Computed values

MoGeSi (I4mm, no. 107) was studied in AM05 (remark: doubtful: the average over energy may be far from the value at the Fermi level itself, and can even change the other way), where its density of states within about 0.2 eV of the Fermi level equals 0.123 states/eV per atom.
RhNiCu (I4mm, no. 107) (+1% biaxial strain in the (001) plane) was studied in rSCAN, where its density of states within about 0.2 eV of the Fermi level equals 0.937 states/eV per atom, its mean Fermi velocity equals 3.547 10⁵ m/s, its spin polarisation near the Fermi level equals -58.11 % and its largest spin moment on one atom equals 0.822 μB.